DFT results

* pristine (10-10) face of AlN, ordered monolayer of the phosphonic acid C12H11O3P (R-PO(OH)2 → RPO3H* + H*, R = biphenyl-4-yl, H* on a surface anion), 3.24 molecules per nm², 1 per cell: rev-vdW-DF2 (remark: this kind of calculation missed its lab check; such changes were mostly too negative; protons moved, so the layer isn't quite the equation's product) change in work function on coating (the step in the vacuum level, with no band bending) 1.06 eV
* bare GaN(10-10), C atom (in C2H5; bonded to 3 H and C; 2.7 Å above the adsorbate-free surface's top heavy atom) of reacted AlEt3 (split into C2H5Al (on Ga and N) and 2 × C2H5 (on Ga)), coverage 1.01 per nm²: PBEsol ΔSCF on r²SCAN+rVV10 geometries (remark: its lab check passed, but had no case like this; other products may be lower) core-level C 1s binding energy (from the vacuum level of the adsorbate-free surface, calibrated to one measured line) 289.29 eV